{"formula": "an antiparallel bilayer of MgCl2 on H-MoTe2 midway between AbA BaC and AbA CbA stacking", "case": "sites lettered from the bottom, anions in capitals, strained to a common lattice", "xc": "optB86b-vdW", "remark": "not checked against measurements; sensitive to the choice of valence shells", "stacking energy relative to AbA BaC [meV per unit cell]": 12.37, "interlayer separation measured between the facing planes of atoms [Å]": 3.516}
{"formula": "antiparallel bilayer of CdI2-type ZnCl2 on H-MoTe2 in AbA CbA stacking", "case": "stacking sequence read from the bottom up, capital letters denote anions, lattice-matched by strain", "xc": "rev-vdW-DF2", "remark": "not checked against measurements; sensitive to the choice of valence shells", "stacking energy relative to AbA BaC [meV per unit cell]": 6.78, "interlayer separation measured between the facing planes of atoms [Å]": 3.408}
{"formula": "antiparallel bilayer of PtS2 on H-MoTe2 midway between AbA BaC and AbA CbA stacking", "case": "stacking sequence read from the bottom up, capital letters denote anions, lattice-matched by strain", "xc": "RPA@PBEsol on r2SCAN+rVV10 geometries", "remark": "not checked against measurements; sensitive to the layer spacing, which this method didn't relax", "stacking energy relative to AbA BaC [meV per unit cell]": 21.32}
{"formula": "antiparallel bilayer of HfS2 on H-MoTe2 midway between AbA BaC and AbA CbA stacking", "case": "stacking sequence read from the bottom up, capital letters denote anions, lattice-matched by strain", "xc": "rev-vdW-DF2", "remark": "not checked against measurements; rough, as the gap is nearly or fully closed; sensitive to the choice of valence shells", "stacking energy relative to AbA BaC [meV per unit cell]": 8.40, "interlayer separation measured between the facing planes of atoms [Å]": 3.303}